DFT-PBEsol run on alpha-aluminium oxide (space group R3̄c) finished: calculated minimum direct band gap = 5.711 eV; vs lab value: band gap = 8.7 eV (α, single crystal)
DFT-HSE06 run on ordered Ge₀.₁₂₅Si₀.₈₇₅ (space group Pmm2), at p = 2 GPa finished: calculated minimum direct band gap = 1.212 eV
HSE06@PBE run on ordered Sn₀.₂₅Si₀.₇₅O₂ (space group Cmmm) finished: calculated minimum direct band gap = 5.390 eV
DFT-HSE06 run on WMoSSe3 (space group P3m1) finished: calculated minimum direct band gap = 2.022 eV
HSEsol run on AlB₂N₃ (space group Amm2) finished: calculated minimum direct band gap = 3.752 eV
DFT (LDA) run on ZnSnO₂ (space group P4mm) finished: calculated minimum direct band gap = 1.770 eV
HSE06@PBE run on ordered Cd₀.₅Zn₀.₅S (space group P3m1), under uniaxial strain of -1.2% in the [11̄00] direction finished: calculated minimum direct band gap = 2.416 eV
HSE03 run on wurtzite gallium(III) nitride (space group P6₃mc) finished: calculated minimum direct band gap = 2.743 eV; vs lab value: band gap = 3.39 eV (300 K)